First-principles data

a single Cl adatom on Re(0001) was studied in RPBE (remark: the same calculation in r2SCAN+rVV10 missed its lab check on barriers), where its lowest hopping diffusion barrier equals 0.191 eV.

Within rev-vdW-DF2, an ordered monolayer of the thiol C10H5F17S (R-SH → RS* + H*, R = 1H,1H,2H,2H-perfluorodecyl, H* on a surface anion) on bare tetragonal SrTiO3(001), SrO-ended (3.3 molecules per nm², 1 per cell) (remark: not checked against measurements) is found to have a monolayer formation energy per molecule from the uncoated substrate and the vapor (negative values favorable) of -1.90 eV and an area-normalized reaction energy with respect to the uncoated substrate and the vapor (negative values favorable) of -6.3 eV/nm².

La on Zr's site next to Sc on Hf's site in HfZrO4 (Pc) (an ordered alloy, in its lowest form at each charge) was studied in DD-r2SCAN (remark: not checked against measurements), where its algebraically smallest eigenvalue of Pij, the elastic dipole tensor, in the 0 charge state (positive if the crystal expands) equals 13.5 eV, its intermediate principal elastic dipole component, charge 0 (sign convention: positive = expansive) equals 17.2 eV and its largest eigenvalue of the defect force-dipole tensor at charge 0 (positive when the defect expands the lattice) equals 23.5 eV.

Within HSE06, N on O's site next to Zr on Al's site in alpha-Al2O3 (R-3c) (charge +1, spin 1/2, about C1 symmetry, nucleus: O with 4 Al at 1.86 to 1.98 Å, 2.66 Å from the atom with the most spin) is found to have a principal component of A(¹⁷O) with the smallest absolute value of -0.17 MHz, a ¹⁷O HFC principal value Aii (second largest in magnitude) of -0.18 MHz, a principal component of A(¹⁷O) with the largest absolute value of -11.5 MHz and an A_iso^core(¹⁷O) of 2.77 MHz.

An O atom (bonded to 1 In, 1 Ga and 1 Zn; to 1 In, 1 Ga and 2 Zn without the defect; 2.67 Å from the defect) at an O vacancy holding one H (charge +1; as H on metal; the missing O was bonded to 1 In, 1 Ga and 1 Zn; nearest metals Ga at 1.9 Å, Zn at 2.2 Å, Zn at 2.7 Å, In at 3.0 Å and Ga at 3.7 Å) in amorphous multicomponent oxide with In, Ga and Zn cations in a mole ratio of 2:1:2 was studied in r²SCAN (remark: such values missed their lab check; a learned potential made the glass; the sign means little, as η is near 1), where its C_Q(¹⁷O) equals 4.73 MHz and its EFG asymmetry parameter η equals 0.96.

Within r2SCAN molecular dynamics, the recoil ejection of Al from the surface of clean AlN(10-10) surface (PKA: Al with 4 Al–N bonds to the surface, depth from topmost atom: 0.76 Å, direction: outward normal, cell: 0.93 nm², temperature: 0 K) (remark: not checked against measurements) is found to have an estimated outward kinetic energy of the ejected Al atom after a recoil of 17.92 eV of 0.81 eV and an estimated outward kinetic energy of the ejected Al atom after a recoil of 19.72 eV of 2.90 eV.

the surface step TiI4* + SiI3* → TiI3* + SiI4* on the Si/Ti-terminated (0001) face of Ti5Si3 was studied in harmonic transition-state theory on optB88-vdW//rev-vdW-DF2 (remark: the same calculation in rev-vdW-DF2 missed its lab check on barriers; the program warned about an electronic state; the barrier may be far too high, as the path may not begin at the reactant's lowest pose), where its log10 of the forward rate constant in site⁻¹ s⁻¹ at 200 °C and unit coverages equals -20.0, its log10 of the forward rate constant in site⁻¹ s⁻¹ at 300 °C and unit coverages equals -14.3, its log10 of the forward rate constant in site⁻¹ s⁻¹ at 400 °C and unit coverages equals -10.2 and its log10 kb (s⁻¹ per site, unit coverages) at 300 °C equals -4.3.

MoO2Cl2* → MoO2Cl* + Cl* on Si-terminated Mo3Si(110) with 8.9 Si/nm² preadsorbed (surface cell area 1.35 nm²) was studied in harmonic transition-state theory on rev-vdW-DF2 (remark: this method missed its lab check on clean surfaces' barriers; no saddle, as the path falls straight to the products; may be too fast, as any rise to the separated fragments isn't counted), where its common logarithm of the reaction probability per molecule striking the surface from the gas at 300 °C equals 0.0.